Computed values

Within PBEsol, tetragonal K2CoNiF6 in P4/mmm, tetragonal (ε_biax = +1% in the (001) plane, all other strains zero) (remark: doubtful: the run may have ended in a false, metastable or unconverged electronic or spin state) is found to have a mean distance to the nearest neighbour of 2.158 Å, a shortest distance from Co to its first shell of neighbours of 2.017 Å and a longest distance from Co to its first shell of neighbours of 2.019 Å.

A two-dimensional crystal of ordered In0.5Ga0.5S was studied in PBE, where its mean distance to the nearest neighbour equals 2.398 Å, its height between the outermost atoms equals 4.982 Å, its lattice constant a equals 3.757 Å, its lattice constant b equals 6.548 Å and its mean distance from the S site to its 3 nearest neighbours equals 2.459 Å.

Li8SiGeO8 in Amm2 (+1% uniaxial strain along [010], other dimensions held) was studied in PBE, where its mean distance to the nearest neighbour equals 1.828 Å, its shortest distance from Ge to its first shell of neighbours equals 1.784 Å and its longest distance from Ge to its first shell of neighbours equals 1.793 Å.

Within PBEsol, monoclinic AuAgIn3 in C2, monoclinic (keeping the AuAgSn3 lattice) is found to have a mean distance to the nearest neighbour of 2.772 Å and a mean distance from the In site to its first shell of neighbours of 2.995 Å.

hexagonal Al2AgCu in P-6m2, hexagonal (keeping the Co2AgCu lattice) was studied in PBEsol, where its mean distance to the nearest neighbour equals 2.525 Å and its mean distance from the Al site to its 12 nearest neighbours equals 2.598 Å.

In2Al3Bi5 in Cm (on the lattice of In2Al3Sb5) was studied in PBE, where its mean distance to the nearest neighbour equals 2.725 Å and its mean distance from the Bi site to its 4 nearest neighbours equals 2.761 Å.

Within PBE, tetragonal MgMnTe2 in P-4m2, tetragonal (+2.4% strain along [001], no Poisson relaxation) is found to have a mean distance to the nearest neighbour of 2.769 Å, a shortest distance from Te to its first shell of neighbours of 2.747 Å and a longest distance from Te to its first shell of neighbours of 2.835 Å.

Within PBE+D3(BJ), trigonal Bi3Te2Se in P3m1, trigonal (-4.5% strain along [1-100], no Poisson relaxation) is found to have a mean distance to the nearest neighbour of 2.994 Å, a shortest distance from Se to its first shell of neighbours of 2.863 Å and a longest distance from Se to its first shell of neighbours of 3.080 Å.

orthorhombic HfVTi2O8 in Cmm2, orthorhombic (ε_biax = +1% in the (100) plane, all other strains zero) was studied in PBEsol, where its mean distance to the nearest neighbour equals 1.929 Å, its shortest distance from Hf to its first shell of neighbours equals 2.063 Å and its longest distance from Hf to its first shell of neighbours equals 2.094 Å.

orthorhombic ordered Ga1.5Al0.5NAs in Cmm2, orthorhombic (keeping the Ga3AlN2P2 lattice) was studied in PBEsol, where its mean distance to the nearest neighbour equals 2.058 Å and its mean distance from the As site to its 4 nearest neighbours equals 2.327 Å.

Within PBE, tetragonal Zr2TiSiO8 in I-4m2, tetragonal (ε_biax = +2% in the (001) plane, all other strains zero) is found to have a mean distance to the nearest neighbour of 1.816 Å, a shortest distance from O to its first shell of neighbours of 1.661 Å and a longest distance from O to its first shell of neighbours of 1.816 Å.

monoclinic LuYTa2O8 in C2, monoclinic (keeping the LaYTa2O8 lattice) was studied in PBE, where its mean distance to the nearest neighbour equals 1.985 Å and its mean distance from the Lu site to its 8 nearest neighbours equals 2.424 Å.